Simulation summary

| crystal | space group | system | method | remark | result |
|---|---|---|---|---|---|
| Mo | #229 | Sc diffusing by the vacancy mechanism, on the Mo sublattice, in a pair with one Mo vacancy | r2SCAN | - | Bader charge of Sc (in the lowest state) 1.40 e; magnetic moment of Sc (in the lowest state) 0 μB; relaxation volume (in the lowest state) -2.5 Å³; shortest Sc-Mo distance (in the lowest state) 2.75 Å |
| amorphous La₂O₃ with one added Sc atom | - | q = +3, cell-to-cell mean | r2SCAN | a learned potential made the glass; a saddle is unconfirmed | Bader charge of Sc (at the transition state of migration) 1.98 e; net spin moment (at the transition state of migration) 0.0 μB; distance from Sc to its nearest atom (at the transition state of migration) 1.95 Å; strain energy of the glass (at the transition state of migration) 9.24 eV |
| interstitial Sc solute atom in hydrogen-containing amorphous silicon nitride (SiN:H, 20% H) | - | q = +1, cell-to-cell mean | r2SCAN | the glass is a bond-switching model | Bader charge of Sc (at the transition state of migration) 1.79 e; net spin moment (at the transition state of migration) 0.0 μB; distance from Sc to its nearest atom (at the transition state of migration) 1.84 Å; strain energy of the glass (at the transition state of migration) 5.99 eV |
| NZr | #225 | substitutional Sc on the Zr site (Sc_Zr) | r2SCAN | - | Bader charge of Sc 1.77 e; magnetic moment of Sc 0 μB; shortest Sc-N distance 2.27 Å |
| 4H-SiC | P63mc | C on Si's site next to Sc on Si's site, 4H polytype, charge -1, on the Si site with 4 C at 1.88 to 1.89 Å, atom: Sc with 4 C at 2.10 to 2.15 Å, part of the defect | r2SCAN | - | Bader charge of Sc (ground state) 1.70 e |
| additional Sc atom in organosilicate glass (SiCOH) containing one CH3 group for every three Si | - | q = +2, average of the lowest-energy sites of the cells | r2SCAN | the glass is a bond-switching model | Bader charge of Sc 1.67 e; net spin moment 1 μB |
| WC | P-6m2 | Sc migration by the vacancy mechanism, on W's site, paired with a vacancy of W | r2SCAN | - | Bader charge of Sc (in the lowest state) 1.64 e; magnetic moment of Sc (in the lowest state) 0 μB; relaxation volume (in the lowest state) 1.1 Å³; shortest Sc-C distance (in the lowest state) 2.22 Å; shortest Sc-W distance (in the lowest state) 2.82 Å |
| CTi | #225 | Sc diffusing by the vacancy mechanism, on the Ti sublattice, in a pair with one Ti vacancy | r2SCAN | - | Bader charge of Sc (at the transition state) 1.70 e; magnetic moment of Sc (at the transition state) 0 μB; relaxation volume (at the transition state) 10.2 Å³; shortest Sc-C distance (at the transition state) 2.21 Å |